compound, space group, theory, formation energy per atom [eV atom⁻¹], measured
wurtzite-stannite CZGeS, -, DFT-r2SCAN, -0.56, -
ZnV7O17, C2/m, r2SCAN+U, -2.31, -
RbNaCaLu4O8, "P2/c, no. 13", DFT-r2SCAN, -3.29, -
Th3P4-type trititanium tetranitride, -, DFT-HSE06, -1.36, -
Ca2BeP2, "Ibam, no. 72", r2SCAN+rVV10, -1.16, -
ZrMo4C4, "C2/m, no. 12", PBE0, -0.20, -
Sm2(O2)(SeO3)2·2H2O, "P21/c, no. 14", r2SCAN+rVV10, -1.74, -
Rh3Pb2Sn, "P6/mmm, no. 191", r2SCAN+rVV10, -0.21, -
KSr2Cr4P4, "C2/m, no. 12", r2SCAN+rVV10, -0.71, -
Tl4Cu11Sn3O18, "C2/m, no. 12", r2SCAN+U+rVV10, -1.00, -
MoP2S, "P-1, no. 2", DFT-r2SCAN, -0.46, -
MgCd2BeS4, Pc, r2SCAN+rVV10, -1.09, -
NbMo3B5, Cmcm, revTPSS, -0.66, -
orthorhombic molybdenum nickel boride, -, DFT-r2SCAN, -0.51, -
Hf3GeSi5, "F222, no. 22", DFT-r2SCAN, -0.47, -
TaMoN2, "P3m1, no. 156", DFT-r2SCAN, -0.90, -
MoFeP, "P-62m, no. 189", DFT-r2SCAN, -0.43, -
Ni37Os2O40, "P-1, no. 2", r2SCAN+U, -1.15, -
Co2Ge3TaO12, "Cmm2, no. 35", r2SCAN+U, -1.84, -
TlRu2O6, "Fd-3m, no. 227", DFT-r2SCAN, -0.95, -
Ag2CuSbS4, "I-42m, no. 121", DFT-r2SCAN, -0.20, -
TaS2, Pmma, r2SCAN+rVV10, -1.16, TaS2 (hexagonal): formation enthalpy = -354 kJ/mol (298 K)
La6Zn4O13, "Cm, no. 8", r2SCANh, -2.90, -
NaRhO3, "R-3, no. 148", DFT-r2SCAN, -1.12, -